Simulation summary

At the ωB97M-V/C-PCM//B3LYP-D4 level, the aqueous cleavage of the Si-N bond of Si(OSiH3)3-NHSiH3 (a cluster model of silicon oxynitride) by HF2⁻ with NH4⁺ (3 further explicit waters, etchant at 1 mol/L, its parts already together, associative path) (remark: this method missed its lab check; ωB97M-V's Si-N barriers are far below those from measured etch rates) shows a free energy of activation ΔG_act (25 °C, max. rise from reactants or any prior minimum) of 61.3 kJ/mol and a log10 of the Eyring rate constant per bond (s⁻¹) at 25 °C and 1 M preassociated etchant of 2.0.
At the DFT-r2SCAN level, O interstitial near the m-HfO2(001)/a-SiO2 interface (2.1 Å into the monoclinic HfO2 from interface 1, bonded to 1 O at charge +2, bonded to 1 Hf + 2 Si at charge -2, Fermi level at the VBM of monoclinic HfO2, against O2 molecules) (remark: one site in one model; includes a wider rearrangement of the stack; the defect moves or rebonds away from this site; not converged with the cell's size; not checked against measurements) shows a formation energy for a defect charge of 0 of 0.53 eV and a formation energy for a defect charge of -2 of 3.54 eV.
According to r²SCAN+rVV10//rev-vdW-DF2, acac-covered Ir(100) (1.19 nm² cell, acac: acetylacetonate) (remark: not checked against measurements; at best metastable in rev-vdW-DF2; lies above a mixture of thinner and denser layers in rev-vdW-DF2) has an average formation energy per adsorbate at a coverage of 4.2 nm⁻², relative to gas-phase CH4, H2O and H2 of 5.25 eV.
According to DFT-HSE06, a defect pair of substitutional sulfur on the oxygen site and substitutional germanium on the silicon site (S_O–Ge_Si) in low quartz (silicon dioxide) (spin-1/2 center with charge -1 and roughly C1 symmetry) (remark: a lower, rearranged state exists) has a total spin population on the Ge atoms of 0.40 electrons, a total spin population on the O atoms of 0.28 electrons, a total spin population on the S atoms of 0.31 electrons and a total spin population on the Si atoms of 0.02 electrons.
According to DFT-HSE06, substitutional niobium on the germanium site (Nb_Ge) in rutile germania (P4_2/mnm, #136) (remark: less sure for a partly filled d or f shell; the host's gap may be too narrow; this method missed its lab check) has an E(+/0) - E_VBM of 2.88 eV and an E_CBM - E(+/0) of 0.89 eV.
According to DFT-HSE06, interstitial Pd inside the layer in free-standing monolayer 2H-MoSe2 (remark: the same atoms are lower as another defect; such sites, shapes and spins missed their lab check) has an atomic charge of Pd by Bader partitioning, total charge -2 of -0.18 e.
According to r²SCAN with semicore states, the 24 In atoms in amorphous indium gallium zinc oxide with an atomic ratio of In:Ga:Zn = 2:1:3 (defect-free quenched configuration #7) (remark: such values missed their lab check, which had only other elements; a learned potential made the glass) has an average magnitude of the ¹¹⁵In quadrupole coupling constant C_Q over all In atoms of 225 MHz, a mean absolute ¹¹⁵In C_Q of the 13 InO5 sites of 246 MHz and a mean absolute ¹¹⁵In C_Q of the 11 InO6 sites of 200 MHz.
According to r²SCAN ΔSCF, an O atom (neighbours Ga at 1.82 Å (which has 4 O), Ga at 1.88 Å (4 O), Zn at 1.99 Å (4 O)) in a-GaZnO (Ga:Zn = 5:1) (defect-free quenched configuration #3) (remark: not checked against measurements; a learned potential made the glass) has an oxygen 1s core-level binding energy minus its mean value in the film without defects of 0.50 eV.
According to RPBE at r²SCAN's lattice, interstitial H next to interstitial H in zinc-blende AlAs (F-43m) (charge 0, nearly D2d symmetry, local vibrational mode: the highest of 3, mainly a stretch of H-H) has a harmonic vibrational frequency (64-site supercell, single k-point) of 3851 cm^-1.
At the binary-encounter-Bethe (BEB) theory on G0W0 levels//ωB97X-D3(BJ) level, gaseous Zn(dmae) (name: (2-dimethylaminoethoxo)zinc) (remark: not checked against measurements) shows a Maxwellian electron-impact ionization rate coefficient at T_e = 2 eV of 9.1e-16 m³/s, a Maxwellian electron-impact ionization rate coefficient at T_e = 3 eV of 5.2e-15 m³/s, a Maxwellian electron-impact ionization rate coefficient at T_e = 5 eV of 2.7e-14 m³/s and a Maxwellian electron-impact ionization rate coefficient at T_e = 10 eV of 1.3e-13 m³/s.
At the r²SCAN with HSE06 band edges level, substitutional carbon on the yttrium site (C_Y) in rhombohedral yttrium oxyfluoride (remark: an unsure finite-size correction; the host's gap may be too narrow; this method missed its lab check) shows an E(3−/4−) - E_VBM of 5.50 eV and an E_CBM - E(3−/4−) of 1.14 eV.
According to DFT-r2SCAN, gallium(III) oxide (C2/m, #12) (β-Ga₂O₃-type cell with a longest and b shortest, β = 104°, compressive strain applied along [001], otherwise stress-free) (remark: past the first instability in r2SCAN) has a smallest eigenvalue ρv² of the acoustic tensor under 12% compressive strain of -13.0 GPa, a smallest eigenvalue ρv² of the acoustic tensor under 14% compressive strain of -45.7 GPa, a smallest eigenvalue ρv² of the acoustic tensor under 16% compressive strain of -33.7 GPa and a smallest eigenvalue ρv² of the acoustic tensor under 24% compressive strain of -244.8 GPa.
According to rev-vdW-DF2, Fe3(CO)9Te2 (solid) (molecular crystal, space group P-1, Z = 2 in the primitive cell) (remark: this method missed its lab check on differences between like compounds; probably too high, as the crystal has no thermal expansion or disorder) has an entropy change on sublimation at 298 K and 1 bar of 246 J/(mol K).
According to DFT-r2SCAN, a defect pair of substitutional aluminum on the zinc site and substitutional silver on the zinc site (Al_Zn–Ag_Zn) in cubic zinc sulphide (lowest formation energy configuration for each q) (remark: not checked against measurements) has a lowest principal value of the force dipole tensor at defect charge q = 0 (positive when it dilates the crystal) of 3.6 eV, a second-largest principal component of the elastic dipole tensor for charge state 0 (positive if the defect expands the lattice) of 3.8 eV and a largest principal value of the elastic dipole tensor in charge state 0 (positive for lattice expansion) of 4.1 eV.
At the DFT-HSE06 level, a defect pair of substitutional silicon on the aluminum site and substitutional magnesium on the aluminum site (Si_Al–Mg_Al) in theta-aluminum oxide (C2/m, #12) (lowest formation energy configuration for each q) (remark: the supercell may bias an open shell's anisotropy; not checked against measurements) shows a biaxial strain coefficient of the formation energy ((001) plane, tensile strain positive) in charge state +1, Fermi energy at the valence-band maximum of -103 meV/% and a formation energy change per unit tensile strain under [100] uniaxial stress, q = +1, E_F at the valence band maximum of -34 meV/%.
At the r²SCAN+rVV10 level, bilayer MgI2 in the antiparallel AbC CbA configuration (stacking order: bottom → top, anions: uppercase) (remark: not checked against measurements) shows a stacking energy with respect to AbC AcB of 63.00 meV per unit cell and a spacing of the atomic planes bounding the van der Waals gap of 4.257 Å.
According to harmonic transition-state theory on r²SCAN+rVV10//rev-vdW-DF2, AlBrCl* → AlBr* + Cl* on the Al-terminated D0₂₃ ZrAl3(110) surface (remark: the same calculation in rev-vdW-DF2 missed its lab check on barriers) has a base-10 logarithm of the forward reaction rate constant in s⁻¹ at 200 °C of 9.2, a base-10 logarithm of the forward reaction rate constant in s⁻¹ at 300 °C of 9.8, a base-10 logarithm of the forward reaction rate constant in s⁻¹ at 400 °C of 10.2 and a log10 of the reverse rate coefficient in s⁻¹ per surface site at 300 °C, for unit coverages of the reacting species of 10.2.
According to DFT-HSE06, the arsenic interstitial (As_i) in rhombohedral bismuth(III) selenide (remark: a lower state may be missing; a further charge may be stable; a charge may not be stable; this method missed its lab check) has a lowest stable charge state of -1 e.
At the r²SCAN ΔSCF on r²SCAN+rVV10 geometries level, an F atom (bonded to C; one of 4 alike) of intact adsorbed hexafluoroacetylacetone (enol) on bare (10-10) face of AlN (θ = 1.08 nm⁻²) (remark: its lab check passed, but had no case like this; at best metastable, as a reacted form is lower) shows a F 1s binding energy (referenced to the vacuum level of the adsorbate-free surface, calibrated to one measured line) of 694.05 eV.
According to HSE06 on r²SCAN geometries, an O atom (bonded to 2 In and 2 Ga; to 2 In and 1 Ga without the defect; 3.60 Å from the defect) at interstitial H (charge -1; as a hydroxyl; nearest metals In at 2.7 Å, In at 2.9 Å, Ga at 3.1 Å, Ga at 3.2 Å and In at 3.2 Å) in amorphous In-Ga-Zn oxide (In:Ga:Zn = 1:2:1) (remark: such values missed their lab check; a learned potential made the glass; metals trap two of the electrons, and in HSE06 such forms are almost never as stable as charge +1; includes a lasting rearrangement of the glass; the sign means little, as η is near 1) has a ¹⁷O NMR quadrupolar coupling parameter C_Q of -3.20 MHz.
At the DFT-HSE06 level, a Ga vacancy near the interface of HfO2 on GaN(0001) (6.1 Å into the GaN from interface 1, the Ga face, (0001), of GaN against HfO2, at a site bonded to 4 N) (remark: one site in one model; this method missed its lab check) shows a 14N isotropic hyperfine interaction at the main spin-bearing atom, charge state 0 of 12.2 MHz.
According to r²SCAN with half a core hole, an O atom (neighbours In at 2.07 Å (which has 5 O), In at 2.07 Å (6 O), In at 2.26 Å (6 O), In at 2.48 Å (6 O); 2.74 Å from the defect) at an O vacancy (charge +2; the missing O was bonded to 1 In and 2 Zn; nearest metals In at 2.2 Å, Zn at 2.3 Å, Zn at 2.5 Å, In at 3.2 Å and In at 3.7 Å) in a-InZnO (In:Zn = 5:1) (spectrum broadened by 1 eV, photon energies calibrated using the experimental ZnO peak) (remark: such values missed their lab check; a learned potential made the glass) has an O K-edge absorption onset at a cross section of 0.25 Mb of 530.53 eV, a centre of gravity of the oxygen K-edge X-ray absorption spectrum over 528–548 eV of 538.39 eV, an E_peak (O K-edge XAS, peak 1 of 3) of 533.8 eV, an energy of the 2nd of 3 maxima in the oxygen K-edge X-ray absorption spectrum of 540.2 eV and an O K-edge absorption peak energy (3rd of 3 peaks) of 546.3 eV.
According to DFT-r2SCAN, bismuth on the arsenic sublattice at the As-core 30° Shockley partial dislocation in gallium(III) arsenide (F-43m, #216) (Burgers vector 1/6⟨112⟩, line along ⟨110⟩, glide plane (111), core structure: glide set, with its core atoms paired along the line, one defect per 16.0 Å of line) (remark: not checked against measurements) has a charge transition level ε(0/-2) at the dislocation core, relative to the bulk VBM of 0.60 eV.
According to RPBE//rev-vdW-DF2, the reaction Si3H8* → SiH3SiH2* + SiH3* on Si-terminated PtSi(011) (axes b < a < c) precovered with 3.8 CH2CHCH2 per nm² (cell cross-section 1.58 nm^2) (remark: not checked against measurements) has a ΔE_rxn (species adsorbed separately) of -0.52 eV.
At the PBEsol ΔSCF on r²SCAN+rVV10 geometries level, a surface O atom (bonded to H and Ti, and to Hf of the adsorbate; 0.5 Å above the adsorbate-free surface's top heavy atom) beside intact adsorbed HfCl4 on hydroxylated anatase TiO2(001) at a terminal OH coverage of 4.7 nm⁻² (θ = 0.78 nm⁻²) (remark: its lab check passed, but had no case like this; the real surface's full reconstruction is left out) shows an O 1s binding energy (referenced to the vacuum level of the adsorbate-free surface, calibrated to one measured line) of 537.57 eV and an E_B(O 1s) − E_B(substrate O 1s) of 1.89 eV.
At the rev-vdW-DF2 level, the band of the antisymmetric deformation of CH3 bonded to N (the higher in wavenumber of 2 such; 2 modes per cell) at the reacting site after the step SiMe3(NMe2) → SiMe3* + NMe2* on bare Cu(111) (0.9 nm² cell) (remark: such values missed their lab check in r2SCAN+rVV10; the product may have lower forms) shows an intensity-weighted mean harmonic frequency of 1440 cm^-1.
At the r²SCAN+rVV10 on rescaled PBEsol geometries level, the ledge along [01-1] characteristic of vicinal planes tilted towards (111) from the (211) face of tungsten (Im-3m, #229) (no reconstruction, monolayer-high) (remark: this method missed its lab check; not converged with the slab's thickness or the k-mesh; run without spin, though a magnetic state lies lower; depends on the convention for the terraces' area, here their perpendicular projection) shows a step energy per unit length normalized to that of the step along [-111] of 1.26 and an isolated-ledge energy per unit length extrapolated from vicinal surfaces with 6.4–14.6 Å wide terraces of 107.2 meV/Å.
At the ωB97M-V//ωB97X-D3(BJ) level, the reaction of W(OH)Cl4 with H2O to form W(OH)2Cl3 and HCl in the gas phase (remark: this method missed its lab check on transition metals' reaction enthalpies; strong spin-orbit coupling is left out) shows an enthalpy change of the reaction at 298 K of -12.5 kJ/mol, a Gibbs free energy of reaction at 100 °C and 1 bar of -10.0 kJ/mol, a Gibbs free energy of reaction at 200 °C and 1 bar of -9.7 kJ/mol, a Gibbs free energy of reaction at 300 °C and 1 bar of -9.4 kJ/mol and a Gibbs free energy of reaction at 400 °C and 1 bar of -9.4 kJ/mol.
According to ωB97M-V/SMD//B3LYP-D4 with 12 explicit outer waters, the aqueous-phase deprotonation step [CeF4(H2O)4] → [CeF4(OH)(H2O)2]⁻ + H2O + H⁺ (remark: this method missed its lab check; the method's mean absolute error on like measurements is 1.6 log units) has an acid dissociation constant (pKa) at 25 °C of 6.7 and a standard Gibbs free energy of reaction at 25 °C of 38.1 kJ/mol.
According to DFT-HSE06, substitutional vanadium on the boron site in zinc-blende boron nitride (charge 0, spin 1, about Td symmetry, nucleus: B with 4 N at 1.52 to 1.58 Å, 2.61 Å from the atom with the most spin, mean of 12 alike) (remark: in a test radical the isotropic part was over 25% off the all-electron value) has an A(¹¹B) principal value (smallest in magnitude) of 5.54 MHz, a principal ¹¹B hyperfine coupling constant with the second-largest absolute value of 5.75 MHz, a boron-11 HFC principal value (largest in magnitude) of 9.85 MHz and a core spin-polarisation contribution to the ¹¹B Fermi contact term of -0.35 MHz.
At the DFT-PBEsol level, the band of the bend of SiH bonded to Ge and two Si (2 modes per cell) at the reacting site after the step Br* + H* → HBr(g) (at two bonded surface atoms (Ge-Br and Ge-H)) on otherwise hydrogen-terminated Si(110) surface (supercell cross-section 1.3 nm²) (remark: the product may have lower forms) shows an intensity-weighted mean harmonic frequency of 578 cm^-1.
According to DD-PBE0 on HSE06 geometries, Zn on Ga's site next to interstitial F in wurtzite GaN (P63mc) (charge -1, spin 1/2, about Cs symmetry, nucleus: N with 3 Ga at 1.89 to 1.94 Å, with the most spin) has a ¹⁴N isotropic hyperfine coupling constant of 30.0 MHz, a ¹⁴N dipolar HFCC A_dip (A∥ = A_iso + 2A_dip) of 38.3 MHz, a ¹⁴N quadrupole coupling constant e²qQ/h of 3.93 MHz and a N↑ − N↓ in the atom's Voronoi cell of 0.790 electrons.